| Formula | Space group | Case | Functional | Change in volume [%] |
|---|---|---|---|---|
| Hf2GaSb3 | P-4m2 | at 1.5 GPa | r2SCAN | -1.435 |
| SrBi₂O₆ (strontium bismuth oxide) | P3̄1m | at a pressure of 3 GPa | r2SCAN | -3.697 |
| InGa₅P₃Sb₃ | P3m1 | at a pressure of 1 GPa | r2SCAN | -1.586 |
| α-PbBiVO₅ | - | at a pressure of 2.5 GPa | PBEsol | -6.288 |
| SrPdCuGe2 | I-4m2 | at 4 GPa | r2SCAN | -4.224 |
| zircon-type LuPO4 | I41/amd | at 4 GPa | r2SCAN | -2.337 |
| Ga₂AlPAs₂ | I4̄m2 | at a pressure of 2 GPa | r2SCAN | -2.384 |
| ordered Mg₀.₅Zn₀.₅O | P4̄m2 | at a pressure of 10 GPa | r2SCAN | -6.059 |
| Al₅P₂AsN₂ | I4̄m2 | at a pressure of 3 GPa | r2SCAN | -2.400 |
| YCo₃B₂ (yttrium cobalt boride) | P6/mmm | at a pressure of 10 GPa | r2SCAN | -4.077 |
| VPdNi2Ge2 | P4mm | at 10 GPa | r2SCAN | -4.863 |
| AgPbTeF | P4/nmm | at 1.5 GPa | r2SCAN | -2.532 |
| InGa₄P₂As₃ | R3m | at a pressure of 4 GPa | HSE06 | -4.748 |
| InP (indium phosphide) | I4/m | at a pressure of 1 GPa | PBEsol | -1.929 |
| GaAl₂BN₄ | I4̄ | at a pressure of 6 GPa | r2SCAN | -2.359 |
| B₄P₂AsSb | R3m | at a pressure of 3 GPa | PBEsol | -2.026 |
| hexagonal close-packed Ar | - | at a pressure of 8 GPa | HSE06+D3 | -44.36 |
| Hf6PtAl2 | P-62m | at 4 GPa | r2SCAN | -2.871 |
| CuAu-I Ga₀.₅Al₀.₅As | - | at a pressure of 8 GPa | r2SCAN | -8.410 |
| Ruddlesden-Popper Ba₂ZrO₄ | - | at a pressure of 6 GPa | r2SCAN | -4.478 |
| ordered MgSe₀.₅Te₀.₅ | I4̄2d | at a pressure of 6 GPa | r2SCAN | -10.39 |
| Bi2O2Se | I4/mmm | at 10 GPa | PBEsol | -8.819 |
| Al₂BAs₃ | I4̄m2 | at a pressure of 2 GPa | r2SCAN | -2.134 |
| HfZrN₂O | I4mm | at a pressure of 12 GPa | r2SCAN | -6.383 |
| Ta2NiAl3 | P63/mmc | at 20 GPa | r2SCAN | -8.707 |
| NiSnF₆ (nickel tin fluoride) | R3̄ | at a pressure of 5 GPa | HSE06 | -14.43 |
| ordered InSe₀.₇₅S₀.₂₅ | R3m | at a pressure of 0.5 GPa | r²SCAN+D3(BJ) | -1.828 |
| BSi₂P | I4̄2d | at a pressure of 2 GPa | HSE06 | -1.502 |
| BeZnGe2N4 | I-4 | at 4.5 GPa | r2SCAN | -2.165 |
| In₂AsN | P4/mmm | at a pressure of 8 GPa | r2SCAN | -6.689 |
| ordered Ga₀.₂Al₀.₈N | R3m | at a pressure of 8 GPa | r2SCAN | -3.501 |
| RuCu8 | I4/mmm | at 9 GPa | r2SCAN | -4.455 |